DFT results

[RPBE//rev-vdW-DF2] reaction Ir(cod)(Cp)* → Ir(cyclo[CCHCHCHCH])(cod)* + H* on Ir(211) precovered with 7.7 NH per nm², 1.82 nm² cell, cod: 1,5-cyclooctadiene (remark: the clean surface was searched harder than the layer; the clean surface's value is doubtful; it binds differently on the clean surface; the top lies below the separated reactants or products): change in transition-state energy from the clean surface, with both energies relative to the gas = 1.72 eV
[rev-vdW-DF2] the reaction Co(CH2CHCH2)(CO)3* → Co(CH2CHCH2)(CO)2* + CO* on Co/Si-terminated CoSi(100) precovered with 6.4 Cl per nm², 1.56 nm² cell (remark: this method missed its lab check on clean surfaces' barriers; the barrier may be too high, as the path starts above the reactants' lowest state; the saddle has no imaginary mode on a rigid slab; the surface itself rearranges; the layer rearranges into a higher form than its reference, and a lower one may exist; the clean surface's value is doubtful): change in transition-state energy from the clean surface, with both energies relative to the gas = 2.06 eV
[rev-vdW-DF2] Al(CH3)2Cl* dissociation to Al(CH3)Cl* and CH3* on Al-precovered, Al-terminated Al3Ta(110) (17.2 added atoms/nm²), slab area 1.4 × 10⁻¹⁴ cm² per cell (remark: this method missed its lab check on clean surfaces' barriers; the clean surface was searched harder than the layer; the clean surface's value is doubtful): change in transition-state energy from the clean surface, with both energies relative to the gas = 0.51 eV
[optB88-vdW//rev-vdW-DF2] SiH4* dissociation to SiH3* and H* on the Ni/Si-terminated NiSi(111) surface at a preadsorbed Cl coverage of 6.9 nm⁻², slab area 1.16 × 10⁻¹⁴ cm² per cell (remark: the same calculation in rev-vdW-DF2 missed its lab check on clean surfaces' barriers; it binds differently on the clean surface; the clean surface's value is doubtful): change in transition-state energy from the clean surface, with both energies relative to the gas = 0.25 eV